First-principles data

We ran r2SCAN on HSE06 geometries on Ag on C's site in C [Fd-3m] (charge 0, spin 3/2, about Td symmetry, nucleus: C with 4 C at 1.52 to 1.55 Å, 3.93 Å from the atom with the most spin, mean of 12 alike) (remark: in a test radical the isotropic part was over 25% off the all-electron value) and found that its ¹³C Fermi contact term a is 12.7 MHz and its b(¹³C) (where A∥ = a + 2b) is 1.53 MHz.

We ran DD-PBE0 on HSE06 geometries on Mg substituting for Si neighboring P substituting for Si in 4H-carborundum (4H polytype, charge 0, spin 1/2, on the quasi-cubic site of Si and the quasi-cubic site of Si, about C1 symmetry, nucleus: C with 4 Si at 1.88 to 1.90 Å, 2.87 Å from the atom with the most spin) and found that its ¹³C Fermi contact term a is 13.9 MHz, its b(¹³C) (where A∥ = a + 2b) is 6.40 MHz and its Voronoi spin population of the atom is 0.058 electrons.